{"formula": "Pd1 Se2 Sn1", "sg": "R-3m, rhombohedral", "xc": "GGA-PBEsol", "elastic constant C13 [GPa]": 71.28, "elastic constant C33 [GPa]": 100.2, "elastic constant C44 [GPa]": 50.16, "Drude plasma energy (mean over directions) [eV]": 6.452, "Drude plasma energy (in the basal plane) [eV]": 6.375, "Drude plasma energy (along c) [eV]": 6.601}
{"formula": "BeZn5S6", "sg": "P3m1", "xc": "GGA-PBEsol", "elastic constant C13 [GPa]": 47.20, "elastic constant C33 [GPa]": 164.0, "elastic constant C44 [GPa]": 30.82, "Poisson's ratio (Hill average)": 0.304, "longitudinal speed of sound in a polycrystal [km/s]": 5.699, "transverse speed of sound in a polycrystal [km/s]": 3.021}
{"formula": "Ni2 Pd1 Zn1", "sg": "P4/mmm, tetragonal", "xc": "GGA-PBEsol", "elastic constant C13 [GPa]": 159.6, "elastic constant C33 [GPa]": 242.7, "elastic constant C44 [GPa]": 101.6, "largest spin moment on one atom [μB]": 0.534, "Poisson's ratio (Hill average)": 0.341, "longitudinal speed of sound in a polycrystal [km/s]": 5.317}
{"formula": "RbLuIn2I6", "sg": "R3", "xc": "r²SCAN", "elastic constant C13 [GPa]": 9.30, "elastic constant C33 [GPa]": 10.97, "elastic constant C44 [GPa]": 4.94, "Poisson's ratio (Hill average)": 0.424, "longitudinal speed of sound in a polycrystal [km/s]": 1.753, "transverse speed of sound in a polycrystal [km/s]": 0.638}
{"formula": "RbBeP", "sg": "P63/mmc", "xc": "GGA-PBEsol", "elastic constant C13 [GPa]": 8.57, "elastic constant C33 [GPa]": 86.46, "elastic constant C44 [GPa]": 21.44, "Poisson's ratio (Hill average)": 0.201, "longitudinal speed of sound in a polycrystal [km/s]": 5.401, "transverse speed of sound in a polycrystal [km/s]": 3.305}
{"formula": "Ag1 Co1 Cu3", "sg": "R3m, rhombohedral", "xc": "GGA-PBEsol", "elastic constant C13 [GPa]": 97.93, "elastic constant C33 [GPa]": 267.7, "elastic constant C44 [GPa]": 48.46, "largest spin moment on one atom [μB]": 1.673, "Poisson's ratio (Hill average)": 0.335, "longitudinal speed of sound in a polycrystal [km/s]": 5.037}
{"formula": "In1 O2 Sc1", "sg": "R-3m, rhombohedral", "xc": "GGA-PBEsol", "elastic constant C13 [GPa]": 97.02, "elastic constant C33 [GPa]": 282.6, "elastic constant C44 [GPa]": 34.44, "Poisson's ratio (Hill average)": 0.337, "longitudinal speed of sound in a polycrystal [km/s]": 5.883, "transverse speed of sound in a polycrystal [km/s]": 2.916}
{"formula": "Al4 As1 Ga2 P5", "sg": "P3m1, trigonal", "xc": "GGA-PBEsol", "elastic constant C13 [GPa]": 43.28, "elastic constant C33 [GPa]": 163.9, "elastic constant C44 [GPa]": 40.93, "Poisson's ratio (Hill average)": 0.265, "Vickers hardness (empirical estimate) [GPa]": 7.031, "longitudinal speed of sound in a polycrystal [km/s]": 6.760}
{"formula": "As4 Pd4 Zr3", "sg": "I-42m, tetragonal", "xc": "GGA-PBEsol", "elastic constant C13 [GPa]": 102.5, "elastic constant C33 [GPa]": 157.1, "elastic constant C44 [GPa]": 49.22, "Poisson's ratio (Hill average)": 0.355, "longitudinal speed of sound in a polycrystal [km/s]": 4.742, "transverse speed of sound in a polycrystal [km/s]": 2.249}
{"formula": "MoAu6Zn", "sg": "P4/mmm", "xc": "GGA-PBEsol", "elastic constant C13 [GPa]": 147.5, "elastic constant C33 [GPa]": 177.0, "elastic constant C44 [GPa]": 37.99, "largest spin moment on one atom [μB]": 1.989, "Poisson's ratio (Hill average)": 0.432, "longitudinal speed of sound in a polycrystal [km/s]": 3.309}
{"formula": "In1 Ir2 Pb1", "sg": "P4/mmm, tetragonal", "xc": "vdW-DF-cx", "elastic constant C13 [GPa]": 151.5, "elastic constant C33 [GPa]": 240.2, "elastic constant C44 [GPa]": 42.41, "Poisson's ratio (Hill average)": 0.373, "longitudinal speed of sound in a polycrystal [km/s]": 3.786, "transverse speed of sound in a polycrystal [km/s]": 1.702}
{"formula": "Ag1 C2 Na1", "sg": "P4/mmm, tetragonal", "xc": "GGA-PBEsol", "elastic constant C13 [GPa]": 3.92, "elastic constant C33 [GPa]": 401.6, "elastic constant C44 [GPa]": 3.23, "Poisson's ratio (Hill average)": 0.289}